Calculations on orthorhombic Sc₅Rh₃ (Cmmm) with DFT (r2SCAN) yield an interband ε2 (0.5 eV) of 60, an interband ε2 (0.75 eV) of 58, an interband ε2 (1 eV) of 43, an interband ε2 (1.25 eV) of 29, an interband ε2 (1.5 eV) of 24 and an interband ε2 (2 eV) of 16. Calculations on Mg₃Fe₂Si₃O₁₂ garnet with r²SCAN+U yield a nearest neighbours (Si–O) of 1.64 Å, a nearest neighbours (Fe–O) of 1.99 Å and a nearest neighbours (Mg–O) of 2.24 Å. With DFT (r2SCAN), we obtain for Gd2TiO5 (P21/c) a nearest neighbours (Ti–O) of 1.78 Å and a nearest neighbours (Gd–O) of 2.27 Å. With DFT (r2SCAN), we obtain for tetragonal Ce₂CoIn₈ (P4/mmm) a mean Bader charge (Ce) of 1.20 e, a mean Bader charge (Co) of -0.43 e and a mean Bader charge (In) of -0.25 e. With r²SCAN+rVV10 shifted to the HSE06 gap, we obtain for monoclinic Ra₂HOAt (C2/m) a refractive index at 589 nm (at 17° from a) of 2.05, a refractive index at 589 nm (at 46° from c) of 2.08 and a refractive index at 589 nm (along b) of 2.09. Calculations on tetragonal Ca₅PdZn₄ (P4/mmm) with DFT (r2SCAN) yield a field gradient Vzz (Pd) of -4.92 ×10²¹ V/m², a field gradient's asymmetry (Pd) of 0.00, a quadrupole coupling size (Pd) of 78.5 MHz and a highest NQR line (Pd) of 23.6 MHz. With DFT (r2SCAN), we obtain for tetragonal NiIrSn₄ (P4/mmm) an elastic constant (C11) of 164 GPa, an elastic constant (C12) of 88.0 GPa, an elastic constant (C13) of 79.2 GPa, an elastic constant (C33) of 178 GPa, an elastic constant (C44) of 42.3 GPa and an elastic constant (C66) of 46.3 GPa. With DFT (r2SCAN), we obtain for tetragonal Mn₂Pd₉Zn (P4/mmm) a bulk modulus of 164 GPa. Calculations on rhombohedral BiNpCl₆ (R3̄) with hybrid DFT (HSE06) yield a computed least direct gap of 3.01 eV. Calculations on trigonal BaCu₂GeSe₄ (P3₁21) with r²SCAN+rVV10 yield an electron mass (in the ab plane) of 0.14 m_e and an electron mass (along c) of 0.17 m_e. Calculations on tetragonal Cu₁₅Zn₄Ge (P4/mmm) with DFT (r2SCAN) yield a reflectance (450 nm) of 50 %, a reflectance (550 nm) of 71 %, a reflectance (633 nm) of 82 % and a reflectance (650 nm) of 84 %. With r²SCAN shifted to the HSE06 gap, we obtain for Cs2AgGa3F12 (R-3m) an onset of direct absorption at 1 per μm of 6.12 eV, a computed onset above band gap of 1.26 eV, an onset of direct absorption at 10 per μm of 8.33 eV, a direct absorption at 589 nm of 0.00 per μm and an efficiency of an ideal solar cell 0.5 μm thick by direct absorption of 0.0 %. With DFT (r2SCAN), we obtain for the 99Ru nuclear gamma resonance (NGR) spectrum of trigonal La₉Ru₂Ir₄ (P3̄c1) an isomer shift against Ru metal (Ru) of 0.09 mm/s, a quadrupole coupling (Ru) of -0.45 mm/s, a field gradient Vzz (Ru) of -5.86 ×10²¹ V/m² and a field gradient's asymmetry (Ru) of 0.00. Calculations on CsBiP2S6 (P21) with r²SCAN+rVV10 yield a mean Bader basin volume (Cs) of 36.7 Å³, a mean Bader basin volume (Bi) of 22.5 Å³, a mean Bader basin volume (P) of 11.0 Å³ and a mean Bader basin volume (S) of 30.1 Å³. With DFT (r2SCAN), we obtain for tetragonal La₂Ni₄IrGe₃ (P4̄m2) a log moment slope with log volume of 13.5 and a hydrostatic bulk modulus of 124 GPa. Calculations on monoclinic Pb₃Ga₁₀GeO₂₀ (C2/m) with DFT (r2SCAN) yield an electron mass (at 6° from [10−1]) of 0.59 m_e, an electron mass (at 21° from the normal to the ab plane) of 0.89 m_e and an electron mass (along b) of 1.1 m_e.